r2SCAN gives As4 Hg1 Mg1 Pb2 [I-4, no. 82] (in the MgHgSn$_2$As$_4$ lattice) an elastic tensor component C$_{44}$ of 28.42 GPa, a ν (Hill average) of 0.356, a longitudinal acoustic velocity (polycrystalline average) of 3.558 km/s, a polycrystalline shear wave velocity of 1.681 km/s and a Debye temperature (elastic) of 185.3 K.